Computed values

C8H8Cu3I3N6S (P-1) | HSE | computed E_gap 3.30 eV